formula & system & method & remark & result \\
\hline
bare (110) face of molybdenum & H2O adsorbed on a full inhibitor layer of butylphosphonic acid (bound by BuPO3H2 → PC4H10O3* + ½ H2; 5.9 per nm²), in-plane cell area 1.54 nm² & r²SCAN+rVV10 & includes a rearrangement of the surface & change in the surface-normal dipole moment per cell on adsorption, positive if its positive end is on the vacuum side -0.34 e Å; Φ(with adsorbate) − Φ(without adsorbate) 0.40 eV; zero-point energy (ZPE) contribution to the adsorption energy 0.04 eV; adsorption entropy ΔS_ads at 250 °C and 1 bar, harmonic approximation -95 J/(mol K) \\
bare W(110) & bis(tert-butylimido)bis(dimethylamido)molybdenum adsorbed, 1.48 nm² cell & r²SCAN+rVV10 & - & change in the surface-normal dipole moment per cell on adsorption, positive if its positive end is on the vacuum side 1.40 e Å; Φ(with adsorbate) − Φ(without adsorbate) -1.71 eV; zero-point energy (ZPE) contribution to the adsorption energy 0.00 eV; adsorption entropy ΔS_ads at 250 °C and 1 bar, harmonic approximation -318 J/(mol K) \\
α-cristobalite SiO2(101) (Si-H coverage 4.9 nm⁻²) & aniline adsorbed, in-plane cell area 1.63 nm² & r²SCAN+rVV10 & - & change in the surface-normal dipole moment per cell on adsorption, positive if its positive end is on the vacuum side -0.16 e Å; zero-point energy (ZPE) contribution to the adsorption energy 0.03 eV; adsorption entropy ΔS_ads at 250 °C and 1 bar, harmonic approximation -161 J/(mol K) \\
a-Al2O3 slab with 7.2 surface OH per nm² & pinacolborane adsorbed, in-plane cell area 1.11 nm² & r²SCAN+rVV10 & includes a surface proton's move; one patch of a glass that a learned potential made; the slab has a lower form & change in the surface-normal dipole moment per cell on adsorption, positive if its positive end is on the vacuum side 0.28 e Å; zero-point energy (ZPE) contribution to the adsorption energy 0.05 eV; adsorption entropy ΔS_ads at 250 °C and 1 bar, harmonic approximation -199 J/(mol K) \\
bare (111) face of copper & methanethiol adsorbed, in-plane cell area 0.88 nm² & r²SCAN+rVV10 & - & change in the surface-normal dipole moment per cell on adsorption, positive if its positive end is on the vacuum side 0.48 e Å; Φ(with adsorbate) − Φ(without adsorbate) -0.98 eV; zero-point energy (ZPE) contribution to the adsorption energy 0.03 eV; adsorption entropy ΔS_ads at 250 °C and 1 bar, harmonic approximation -146 J/(mol K) \\
amorphous Si3N4 with surface densities of 4.3 NH2 and 4.3 NH per nm² & 1,3-dimethylimidazol-2-ylidene adsorbed, in-plane cell area 1.16 nm² & r²SCAN+rVV10 & one patch of a glass that a learned potential made; the slab has a lower form & change in the surface-normal dipole moment per cell on adsorption, positive if its positive end is on the vacuum side 0.20 e Å; zero-point energy (ZPE) contribution to the adsorption energy 0.03 eV; adsorption entropy ΔS_ads at 250 °C and 1 bar, harmonic approximation -157 J/(mol K) \\
TiN(111) with θ(O) = 1 at the next N sites and θ(H) = 1/3 on top of the O & bis(cyclopentadienyl)dihydridomolybdenum adsorbed, in-plane cell area 0.93 nm² & r²SCAN+rVV10 & - & change in the surface-normal dipole moment per cell on adsorption, positive if its positive end is on the vacuum side 0.18 e Å; Φ(with adsorbate) − Φ(without adsorbate) -0.35 eV; zero-point energy (ZPE) contribution to the adsorption energy 0.04 eV; adsorption entropy ΔS_ads at 250 °C and 1 bar, harmonic approximation -183 J/(mol K) \\
unpassivated, adsorbate-free p(2x2) Si(100) with asymmetric surface dimers & Ge2H6 adsorbed, in-plane cell area 1.18 nm² & r²SCAN+rVV10 & - & change in the surface-normal dipole moment per cell on adsorption, positive if its positive end is on the vacuum side 0.41 e Å; zero-point energy (ZPE) contribution to the adsorption energy 0.00 eV; adsorption entropy ΔS_ads at 250 °C and 1 bar, harmonic approximation -153 J/(mol K) \\
Ru(0001), with a full layer of H in fcc hollows & aniline adsorbed, 1.01 nm² cell & r²SCAN+rVV10 & - & change in the surface-normal dipole moment per cell on adsorption, positive if its positive end is on the vacuum side 0.14 e Å; Φ(with adsorbate) − Φ(without adsorbate) -0.25 eV; zero-point energy (ZPE) contribution to the adsorption energy 0.02 eV; adsorption entropy ΔS_ads at 250 °C and 1 bar, harmonic approximation -163 J/(mol K) \\